First-principles data

According to rev-vdW-DF2, ScCp2Cl dechlorination (ScCp2Cl* + AlI2* → ScCp2* + AlClI2*) over Al/Sc-terminated Al3Sc(111) (remark: this method missed its lab check) has an activation barrier from reactants adsorbed at infinite separation of 0.34 eV.